Computed values

With r2SCAN ΔSCF on r2SCAN+rVV10 geometries, we obtain for a C atom (in a molecule with no bond to the surface; bonded to 3 H and N; one of 4 alike) of intact adsorbed Zr(NEtMe)4 on amorphous SiO2 with 4.1 Si-CH3 per nm² (coverage 0.69 per nm²) (remark: its lab check passed, but had no case like this; one small patch, and a learned potential made the glass) a core-level C 1s binding energy (from the vacuum level of the adsorbate-free surface, calibrated to one measured line) of 290.06 eV.